{"compound": "CaNb2IrPt", "space_group": "Fmm2", "method": "rev-vdW-DF2", "electronic DOS in a window of about ±0.4 eV centered on the Fermi energy [states/eV per atom]": 0.709}
{"compound": "V3Mo3B4", "space_group": "C2", "system": "Zr substituting for V (12-fold site), 1 in 9", "method": "r2SCAN meta-GGA", "electronic DOS in a window of about ±0.4 eV centered on the Fermi energy [states/eV per atom]": 0.411}